Calculated properties

[transition-state theory on ωB97M-V//r2SCAN+rVV10] amorphous SiO2 with 4.1 OH/nm², reaction O-H* + Ru(EtCp)2 → O-Ru(EtCp)* + EtCpH (Ru(EtCp)2 = bis(ethylcyclopentadienyl)ruthenium) at a full inhibitor layer of trimethoxy(propyl)silane (bound by Si(nPr)(OMe)3 + H* → SiC5H13O2* + CH4O; 2.8 per nm²), surface cell area 1.45 nm², p = 10 Pa (remark: not checked against measurements; from a constrained structure, not a true saddle; one patch of a glass that a learned potential made; the final products' energy is unknown; the slab has a lower form; with estimated vibrations): log10 of the net rate per site in s⁻¹ at 150 °C, ignoring competing reactions = -76.7, log10 of the net rate per site in s⁻¹ at 250 °C, ignoring competing reactions = -62.7, log10 of the net rate per site in s⁻¹ at 350 °C, ignoring competing reactions = -53.2
[transition-state theory on rev-vdW-DF2//r2SCAN+rVV10] amorphous Si3N4 with 4.3 F and 4.3 NH per nm², reaction Ru(tmm)(CO)3 → RuC7H6O3* (in which the surface's Si-N bond parts; Ru(tmm)(CO)3 = tricarbonyl(trimethylenemethane)ruthenium), 1.16 nm² cell, gas at 10 Pa (remark: this method missed its lab check on sticking probabilities; its edge-sharing tetrahedra may be unusually reactive; one patch of a glass that a learned potential made; the product can fall back, so it assumes a further step that takes 1 s; the slab has a lower form; with estimated vibrations): log10 of the net rate per site in s⁻¹ at 150 °C, ignoring competing reactions = -16.9, log10 of the net rate per site in s⁻¹ at 250 °C, ignoring competing reactions = -14.3, log10 of the net rate per site in s⁻¹ at 350 °C, ignoring competing reactions = -14.0, log10 of the net rate per site in s⁻¹ at 450 °C, ignoring competing reactions = -13.9
[transition-state theory on rev-vdW-DF2//r2SCAN+rVV10] clean (110) facet of W, reaction butanal → C4H7O* + H* (by C-H scission), surface cell area 1.13 nm², p = 10 Pa (remark: this method missed its lab check on sticking probabilities; assumes that the H is carried off): log10 of the net rate per site in s⁻¹ at 150 °C, ignoring competing reactions = 4.5, log10 of the net rate per site in s⁻¹ at 250 °C, ignoring competing reactions = 4.4, log10 of the net rate per site in s⁻¹ at 350 °C, ignoring competing reactions = 4.4, log10 of the net rate per site in s⁻¹ at 450 °C, ignoring competing reactions = 4.4
[transition-state theory on rev-vdW-DF2//r2SCAN+rVV10] clean (0001) facet of Ru, reaction HfCp(NMe2)3 → Hf(C5H5)(NMe2)2* + NMe2* (HfCp(NMe2)3 = (cyclopentadienyl)tris(dimethylamido)hafnium) at a full inhibitor layer of ethanethiol (bound by EtSH → C2H5S* + ½ H2; 6.3 per nm²), less one molecule per cell,, surface cell area 1.57 nm², p = 10 Pa (remark: not checked against measurements; from a constrained structure, not a true saddle; the final products' energy is unknown; with estimated vibrations): log10 of the net rate per site in s⁻¹ at 150 °C, ignoring competing reactions = -55.7, log10 of the net rate per site in s⁻¹ at 250 °C, ignoring competing reactions = -46.4, log10 of the net rate per site in s⁻¹ at 350 °C, ignoring competing reactions = -40.1
[transition-state theory on rev-vdW-DF2//r2SCAN+rVV10] amorphous Al2O3 with 7.2 OH/nm², reaction Mo(CO)6 → Mo(CO)5* + CO at a full inhibitor layer of pivalic acid (bound by tBuCOOH + OH* → C5H9O2* + H2O; 3.6 per nm²), less one molecule per cell,, surface cell area 1.11 nm², p = 10 Pa (remark: not checked against measurements; one patch of a glass that a learned potential made; the slab has a lower form; with estimated vibrations): log10 of the net rate per site in s⁻¹ at 150 °C, ignoring competing reactions = -21.8, log10 of the net rate per site in s⁻¹ at 250 °C, ignoring competing reactions = -17.7, log10 of the net rate per site in s⁻¹ at 350 °C, ignoring competing reactions = -14.9